First-principles data

With r²SCAN+rVV10, we obtain for triclinic MoOBrCl3 [P1] a ΔHf of -1.28 eV atom⁻¹.

With SevenNet-0 (machine-learned potential), we obtain for the (10-10) surface of Ti2SnO6 [P-31m] (13.0 Å film) a surface energy of 1.39 J/m².

Calculations on the Cd_Pt defect (10-fold site) in trigonal Pt2Ge [P31m] (substituted fraction x = 1/18) with hybrid DFT (HSE06) yield a substitutional energy of 1.47 eV.

Calculations on the Cd_Zn defect in tetragonal Mg5AgZn2 [I4/mcm] (Cd doping level: 12.5%) with DFT (r2SCAN) yield an electronic DOS in a window of about ±0.4 eV centered on the Fermi energy of 0.306 states/eV per atom.

Calculations on MnSnSb2O8 [Cmmm] with DFT (PBEsol) (remark: not the ground state) yield an electronic DOS in a window of about ±0.4 eV centered on the Fermi energy of 0.182 states/eV per atom, a spin polarization P close to the Fermi level of 64.84 % and a largest on-site spin moment of 3.888 μB.

Calculations on the Va_Cr^0 defect in cubic CrMnFeGa [F-43m] (calculated in a cell of 32 atoms) with DFT (PBEsol) (remark: doubtful) yield an electronic DOS in a window of about ±0.4 eV centered on the Fermi energy of 1.028 states/eV per atom, a spin polarization P close to the Fermi level of -43.92 %, a net spin magnetic moment per cell of 5.961 μB and a largest on-site spin moment of 1.808 μB.

With rVV10, we obtain for monoclinic HfSeTe [Cm] an electronic DOS in a window of about ±0.2 eV centered on the Fermi energy of 0.185 states/eV per atom.

Calculations on a freestanding sheet of orthorhombic MoSTe [Pmmn] (2 ML) with r²SCAN+D3(BJ)-ATM yield an electron affinity (EA) of 4.13 eV.

Calculations on a tetragonal Zr2Sn(1 0 0) slab [P4/nmm] (6.1 Å thick) with MACE-MPA-0 (machine-learned potential) yield a surface energy of 1.43 J/m².

Calculations on cubic ScPdNiGa [F-43m] with DFT (PBEsol) (remark: without LO-TO splitting) yield a highest optical phonon frequency at Γ of 254 cm^-1.

Calculations on orthorhombic FeNiB [Pnma] with PBEsol+DMFT yield a largest lasting magnetic moment of any d shell in the paramagnetic regime of 1.661 μB and a maximum equal-time d-shell moment of 2.261 μB.

Calculations on Pd substituting for Pt in PtZn3 [I4/mmm] (1 in 9) with hybrid DFT (HSE06) yield an electronic DOS in a window of about ±0.4 eV centered on the Fermi energy of 0.187 states/eV per atom.

With SevenNet-l3i5 (machine-learned potential), we obtain for a LiInSi2O6 pyroxene(0 0 1) slab (7.6 Å thick) a surface energy of 1.28 J/m².

With r²SCAN+rVV10, we obtain for the Mn_Sb^0 defect (4-fold site) in tetragonal CaMnSb2 [P4/nmm] (calculated in a cell of 32 atoms) (remark: not the ground state) a spin polarization P close to the Fermi level of -8.01 % and a largest on-site spin moment of 4.389 μB.

Calculations on the Ge_i^0 defect in orthorhombic CoGeTe [Pbca] (24-atom supercell, referenced to the pure elements) with DFT (LDA) (remark: doubtful: it includes the strain energy of another functional's geometry) yield a defect formation energy of 2.78 eV.

With HSE12, we obtain for A15 Ti3Ir an electronic DOS in a window of about ±0.4 eV centered on the Fermi energy of 0.734 states/eV per atom.

Calculations on an orthorhombic Rh2S3(0 1 0) slab [Pbcn] (8.9 Å thick) with HISS yield an IP of 6.42 eV.

With DFT (LDA), we obtain for a tetragonal LaNiGeN(1 0 0) slab [P4/nmm] (3.8 Å thick) an electronic DOS in a window of about ±0.2 eV centered on the Fermi energy of 0.273 states/eV per atom.

Calculations on a neutral vanadium-on-calcium antisite in tetragonal CaV2Ga4 [I4/mmm] (28-atom supercell, referenced to the pure elements) with SevenNet-l3i5 (machine-learned potential) yield a defect formation energy of 1.43 eV.

With DFT (r2SCAN), we obtain for the La_Zn^0 defect in rhombohedral La4Zn2In [R-3m] (calculated in a cell of 28 atoms) an electronic DOS in a window of about ±0.4 eV centered on the Fermi energy of 0.983 states/eV per atom.

With hybrid DFT (HSE06), we obtain for a hexagonal SrIn5(10-10) slab [P6/mmm] (9.0 Å thick) an electron work function of 3.80 eV.

With DFT (PBEsol), we obtain for cubic MnGa12 [Im-3] (remark: without LO-TO splitting) a highest optical phonon frequency at Γ of 205 cm^-1.

Calculations on chalcopyrite CdSiAs2 [I-42d] with mBEEF yield a harmonic mean of the directional hole effective masses of 0.181 mₑ.

With DFT (r2SCAN), we obtain for Zr substituting for Ta in TiTaNbRh [F-43m] (1 in 8) an electronic DOS in a window of about ±0.4 eV centered on the Fermi energy of 0.899 states/eV per atom.

With hybrid DFT (HSE06), we obtain for the (100) surface of LaZnAs2 [P4/nmm] (4.1 Å film) (remark: doubtful: it includes the strain energy of another functional's geometry) a surface energy of 0.70 J/m².

With r²SCAN+SOC, we obtain for tetragonal BaCuSe2 [P4/nmm] a ΔHf of -1.31 eV atom⁻¹.

Calculations on a monoclinic Ca2Hf3O8(1 1 0) slab [C2/m] (5.5 Å thick) with hybrid DFT (HSE06) yield an electron affinity (EA) of 2.01 eV.

With hybrid DFT (HSE06), we obtain for the (001) surface of CV2 [Pbcn] (7.5 Å film) (remark: doubtful: it includes the strain energy of another functional's geometry) a surface energy of 3.42 J/m².

Calculations on a freestanding sheet of WMoSeTe3 with DFT (PBEsol) (remark: doubtful) yield an IP of 5.05 eV.

With DFT (r2SCAN), we obtain for the Mn_Ca^0 defect (site 3 of 5) in monoclinic Ca5MnP4 [Cm] (calculated in a cell of 30 atoms) (remark: not the ground state) a net spin magnetic moment per cell of 20 μB and a largest on-site spin moment of 4.529 μB.

Calculations on the Va_Pt^0 defect in trigonal Ca6RhPt [P-31c] (calculated in a cell of 32 atoms) with MS-PBEl yield an electronic DOS in a window of about ±0.4 eV centered on the Fermi energy of 0.591 states/eV per atom.

Calculations on Zr2TaVNb12 [Imm2] with DFT (PBEsol) yield a longitudinal sound velocity vl (polycrystalline) of 4.809 km s⁻¹, a polycrystalline transverse sound velocity of 1.835 km s⁻¹ and a Debye characteristic temperature from elastic data of 237.7 K.